Simulation summary

Ga on Zn's site next to N on O's site in wurtzite ZnO [P63mc] (in its lowest form at each charge) was studied in DD-r2SCAN (remark: not checked against measurements), where its lowest principal value of the elastic dipole tensor for q = +1, EF = E_VBM (positive = expansive) equals -0.5 eV, its middle principal elastic dipole moment at charge +1, Fermi level at VBM (sign convention: positive expands the crystal) equals 3.9 eV and its largest principal elastic dipole component, q = +1, Fermi level referenced to and set at the VBM (positive sign for lattice dilation) equals 3.9 eV.
A silicon substitutional on gallium adjacent to a gallium vacancy in α-GaN (lowest-energy configuration for each charge state) was studied in r²SCAN (remark: not checked against measurements), where its lowest principal value of the elastic dipole tensor for q = -1, EF = E_VBM (positive = expansive) equals -7.6 eV, its middle principal elastic dipole moment at charge -1, Fermi level at VBM (sign convention: positive expands the crystal) equals -3.3 eV and its largest principal elastic dipole component, q = -1, Fermi level referenced to and set at the VBM (positive sign for lattice dilation) equals -2.0 eV.
Within DD-r2SCAN, N on O's site next to a vacancy of Al in rhombohedral LaAlO3 [R-3c] (in its lowest form at each charge) (remark: rough, as the host's stress is far from linear; the pair may not be bound; the supercell may bias an open shell's anisotropy; not checked against measurements) is found to have a lowest principal value of the elastic dipole tensor for q = -3, EF = E_VBM (positive = expansive) of 10.5 eV, a middle principal elastic dipole moment at charge -3, Fermi level at VBM (sign convention: positive expands the crystal) of 15.6 eV and a largest principal elastic dipole component, q = -3, Fermi level referenced to and set at the VBM (positive sign for lattice dilation) of 18.2 eV.
A titanium substitutional on silicon adjacent to a nitrogen interstitial in 4H-SiC [P6_3mc] (lowest-energy configuration for each charge state) was studied in HSE06 (remark: not checked against measurements), where its lowest principal value of the elastic dipole tensor for q = -1, EF = E_VBM (positive = expansive) equals 11.6 eV, its middle principal elastic dipole moment at charge -1, Fermi level at VBM (sign convention: positive expands the crystal) equals 18.6 eV and its largest principal elastic dipole component, q = -1, Fermi level referenced to and set at the VBM (positive sign for lattice dilation) equals 41.6 eV.
Nb on Zr's site next to Sr on Zr's site in monoclinic ZrO2 [P21/c] (in its lowest form at each charge) was studied in DD-r2SCAN (remark: the supercell may bias an open shell's anisotropy; not checked against measurements), where its lowest principal value of the elastic dipole tensor for q = -2, EF = E_VBM (positive = expansive) equals 7.4 eV, its middle principal elastic dipole moment at charge -2, Fermi level at VBM (sign convention: positive expands the crystal) equals 14.2 eV and its largest principal elastic dipole component, q = -2, Fermi level referenced to and set at the VBM (positive sign for lattice dilation) equals 22.1 eV.
A sulfur substitutional on oxygen adjacent to a fluorine interstitial in alpha-quartz SiO2 [P3_221] (lowest-energy configuration for each charge state) was studied in DD-r2SCAN (remark: not checked against measurements), where its lowest principal value of the elastic dipole tensor for q = -1, EF = E_VBM (positive = expansive) equals 6.6 eV, its middle principal elastic dipole moment at charge -1, Fermi level at VBM (sign convention: positive expands the crystal) equals 9.4 eV and its largest principal elastic dipole component, q = -1, Fermi level referenced to and set at the VBM (positive sign for lattice dilation) equals 13.3 eV.
Within HSE06, an oxygen substitutional on nitrogen adjacent to a sulfur substitutional on nitrogen in w-AlN (lowest-energy configuration for each charge state) (remark: the pair may not be bound; not checked against measurements) is found to have a lowest principal value of the elastic dipole tensor for q = +2, EF = E_VBM (positive = expansive) of 9.9 eV, a middle principal elastic dipole moment at charge +2, Fermi level at VBM (sign convention: positive expands the crystal) of 10.0 eV and a largest principal elastic dipole component, q = +2, Fermi level referenced to and set at the VBM (positive sign for lattice dilation) of 24.1 eV.
Within DD-r2SCAN, an aluminum substitutional on hafnium adjacent to a tantalum substitutional on hafnium in polar orthorhombic HfO2 [Pca2_1] (lowest-energy configuration for each charge state) (remark: the supercell may bias an open shell's anisotropy; not checked against measurements) is found to have a lowest principal value of the elastic dipole tensor for q = -1, EF = E_VBM (positive = expansive) of -10.1 eV, a middle principal elastic dipole moment at charge -1, Fermi level at VBM (sign convention: positive expands the crystal) of -7.4 eV and a largest principal elastic dipole component, q = -1, Fermi level referenced to and set at the VBM (positive sign for lattice dilation) of 2.6 eV.
Ge on La's site next to Si on La's site in hexagonal La2O3 [P-3m1] (in its lowest form at each charge) was studied in HSE06 (remark: not checked against measurements), where its P_min (q = 0), lowest principal value of the elastic dipole tensor Pij (P > 0 for expansion) equals -18.0 eV, its intermediate principal elastic dipole component, charge 0 (sign convention: positive = expansive) equals -12.4 eV and its largest principal value of the elastic dipole tensor in charge state 0 (positive for lattice expansion) equals 2.8 eV.
Within r²SCAN, a substitutional platinum atom adjacent to a fluorine interstitial in Si-I (lowest-energy configuration for each charge state) is found to have a P_min (q = 0), lowest principal value of the elastic dipole tensor Pij (P > 0 for expansion) of -1.4 eV, an intermediate principal elastic dipole component, charge 0 (sign convention: positive = expansive) of 3.5 eV and a largest principal value of the elastic dipole tensor in charge state 0 (positive for lattice expansion) of 18.4 eV.
Within HSE06, an arsenic substitutional on phosphorus adjacent to a phosphorus vacancy in zinc-blende InP (minimum-energy geometry along the jump path) (remark: a rival form or path lies close; the same calculation in r2SCAN missed its lab check) is found to have a lowest principal value of the elastic dipole tensor for q = -1, EF = E_VBM (positive = expansive) of -12.4 eV, a middle principal elastic dipole moment at charge -1, Fermi level at VBM (sign convention: positive expands the crystal) of -12.4 eV and a largest principal elastic dipole component, q = -1, Fermi level referenced to and set at the VBM (positive sign for lattice dilation) of -0.7 eV.
A nitrogen substitutional on oxygen adjacent to a silicon substitutional on aluminum in α-Al2O3 (lowest-energy configuration for each charge state) was studied in HSE06 (remark: not checked against measurements), where its P_min (q = 0), lowest principal value of the elastic dipole tensor Pij (P > 0 for expansion) equals -2.6 eV, its intermediate principal elastic dipole component, charge 0 (sign convention: positive = expansive) equals -1.6 eV and its largest principal value of the elastic dipole tensor in charge state 0 (positive for lattice expansion) equals -0.2 eV.
A copper substitutional on gallium adjacent to a sulfur substitutional on arsenic in zinc-blende GaAs [F-43m] (lowest-energy configuration for each charge state) was studied in HSE06, where its P_min (q = 0), lowest principal value of the elastic dipole tensor Pij (P > 0 for expansion) equals -8.2 eV, its intermediate principal elastic dipole component, charge 0 (sign convention: positive = expansive) equals -2.3 eV and its largest principal value of the elastic dipole tensor in charge state 0 (positive for lattice expansion) equals -1.8 eV.
Within DD-r2SCAN, a gallium substitutional on indium adjacent to an indium vacancy in bixbyite In2O3 [Ia-3] (lowest-energy configuration for each charge state) (remark: not checked against measurements) is found to have a lowest principal value of the elastic dipole tensor for q = -3, EF = E_VBM (positive = expansive) of -1.6 eV, a middle principal elastic dipole moment at charge -3, Fermi level at VBM (sign convention: positive expands the crystal) of -0.5 eV and a largest principal elastic dipole component, q = -3, Fermi level referenced to and set at the VBM (positive sign for lattice dilation) of 5.7 eV.
A substitutional gallium atom adjacent to a substitutional nitrogen atom in diamond-cubic Ge [Fd-3m] (lowest-energy configuration for each charge state) was studied in DD-r2SCAN, where its lowest principal value of the elastic dipole tensor for q = -2, EF = E_VBM (positive = expansive) equals -14.4 eV, its middle principal elastic dipole moment at charge -2, Fermi level at VBM (sign convention: positive expands the crystal) equals -14.2 eV and its largest principal elastic dipole component, q = -2, Fermi level referenced to and set at the VBM (positive sign for lattice dilation) equals 5.1 eV.
Zr on Y's site next to Zr on Y's site in cubic Y2O3 [Ia-3] (in its lowest form at each charge) was studied in DD-r2SCAN (remark: the pair may not be bound; not checked against measurements), where its lowest principal value of the elastic dipole tensor for q = +2, EF = E_VBM (positive = expansive) equals -15.2 eV, its middle principal elastic dipole moment at charge +2, Fermi level at VBM (sign convention: positive expands the crystal) equals -13.5 eV and its largest principal elastic dipole component, q = +2, Fermi level referenced to and set at the VBM (positive sign for lattice dilation) equals -12.0 eV.
A calcium substitutional on gallium adjacent to a lithium substitutional on gallium in beta-Ga2O3 [C2/m] (lowest-energy configuration for each charge state) was studied in r²SCAN (remark: not checked against measurements), where its lowest principal value of the elastic dipole tensor for q = -1, EF = E_VBM (positive = expansive) equals 0.7 eV, its middle principal elastic dipole moment at charge -1, Fermi level at VBM (sign convention: positive expands the crystal) equals 16.6 eV and its largest principal elastic dipole component, q = -1, Fermi level referenced to and set at the VBM (positive sign for lattice dilation) equals 17.8 eV.
A tin substitutional on germanium adjacent to a germanium vacancy in tetragonal GeO2 (minimum-energy geometry along the jump path) was studied in PBEsol (remark: a rival form or path lies close; not checked against measurements), where its lowest principal value of the elastic dipole tensor for q = -4, EF = E_VBM (positive = expansive) equals 19.2 eV, its middle principal elastic dipole moment at charge -4, Fermi level at VBM (sign convention: positive expands the crystal) equals 23.3 eV and its largest principal elastic dipole component, q = -4, Fermi level referenced to and set at the VBM (positive sign for lattice dilation) equals 30.9 eV.
Within r²SCAN, an indium interstitial in Hf1 O4 Si1 [I4_1/amd] (minimum-energy geometry along the jump path) (remark: a rival form or path lies close; not checked against measurements) is found to have a lowest principal value of the elastic dipole tensor for q = +1, EF = E_VBM (positive = expansive) of 14.7 eV, a middle principal elastic dipole moment at charge +1, Fermi level at VBM (sign convention: positive expands the crystal) of 22.6 eV and a largest principal elastic dipole component, q = +1, Fermi level referenced to and set at the VBM (positive sign for lattice dilation) of 39.8 eV.
An oxygen substitutional on nitrogen adjacent to a silicon substitutional on boron in c-BN (lowest-energy configuration for each charge state) was studied in DD-r2SCAN (remark: the pair may not be bound; not checked against measurements), where its lowest principal value of the elastic dipole tensor for q = +2, EF = E_VBM (positive = expansive) equals 16.5 eV, its middle principal elastic dipole moment at charge +2, Fermi level at VBM (sign convention: positive expands the crystal) equals 21.0 eV and its largest principal elastic dipole component, q = +2, Fermi level referenced to and set at the VBM (positive sign for lattice dilation) equals 21.0 eV.
A copper substitutional on zinc adjacent to a zinc vacancy in zinc-blende ZnS [F-43m] (minimum-energy geometry along the jump path) was studied in r²SCAN (remark: not checked against measurements), where its lowest principal value of the elastic dipole tensor for q = -2, EF = E_VBM (positive = expansive) equals -7.3 eV, its middle principal elastic dipole moment at charge -2, Fermi level at VBM (sign convention: positive expands the crystal) equals -4.5 eV and its largest principal elastic dipole component, q = -2, Fermi level referenced to and set at the VBM (positive sign for lattice dilation) equals -4.3 eV.
Within DD-r2SCAN, a substitutional boron atom adjacent to interstitial carbon in cubic diamond (C) (lowest-energy configuration for each charge state) (remark: the spin is unsure) is found to have a lowest principal value of the elastic dipole tensor for q = -1, EF = E_VBM (positive = expansive) of 21.2 eV, a middle principal elastic dipole moment at charge -1, Fermi level at VBM (sign convention: positive expands the crystal) of 21.9 eV and a largest principal elastic dipole component, q = -1, Fermi level referenced to and set at the VBM (positive sign for lattice dilation) of 67.2 eV.
A gallium substitutional on tin adjacent to an antimony substitutional on tin in tetragonal rutile SnO2 (lowest-energy configuration for each charge state) was studied in HSE06 (remark: not checked against measurements), where its P_min (q = 0), lowest principal value of the elastic dipole tensor Pij (P > 0 for expansion) equals -12.8 eV, its intermediate principal elastic dipole component, charge 0 (sign convention: positive = expansive) equals -10.5 eV and its largest principal value of the elastic dipole tensor in charge state 0 (positive for lattice expansion) equals -6.9 eV.
Ni on Ga's site in zinc-blende GaP [F-43m] (in its lowest form at each charge) was studied in HSE06 (remark: not checked against measurements), where its lowest principal value of the elastic dipole tensor for q = -2, EF = E_VBM (positive = expansive) equals -5.2 eV, its middle principal elastic dipole moment at charge -2, Fermi level at VBM (sign convention: positive expands the crystal) equals -1.9 eV and its largest principal elastic dipole component, q = -2, Fermi level referenced to and set at the VBM (positive sign for lattice dilation) equals -1.9 eV.